perovskite SrTiO3 with 4 Ca for Sr and 4 Zr for Ti in 8 formula units, one quasi-random cell, stress-free, space group P1, pseudocubic axes a ≤ b ≤ c | r2SCAN+rVV10 (remark: not checked against measurements; the perovskite cell's tilts and polarity may come from its cation order; omits the quantum motion that keeps real SrTiO3 non-polar; includes local shifts around the defects) | site-averaged Ti polar displacement δ_a 0.017 angstrom | average polar displacement of Ti along b 0.045 angstrom | mean polar off-centring of titanium along the c axis 0.039 angstrom
anatase TiO2 co-doped with 1 Nd on Ti and 1 F on O sites per 16 formula units, lowest arrangement found, stress-free, space group P1, the ideal anatase cell's axes a ≤ b | LDA (remark: not checked against measurements; includes local shifts around the defects) | site-averaged Ti polar displacement δ_a 0.009 angstrom | average polar displacement of Ti along b 0.005 angstrom | mean polar off-centring of titanium along the c axis 0.028 angstrom
gallium- and antimony-doped TiO2 anatase (1 Ga and 1 Sb in place of titanium in 16 formula units), lowest arrangement found, stress-free, space group Pm, the ideal anatase cell's axes a ≤ b | r2SCAN+rVV10 (remark: not checked against measurements; includes local shifts around the defects) | site-averaged Ti polar displacement δ_a 0.000 angstrom | average polar displacement of Ti along b 0.005 angstrom | mean polar off-centring of titanium along the c axis 0.008 angstrom | ionic polarisation using formal charges 0.9 μC cm⁻²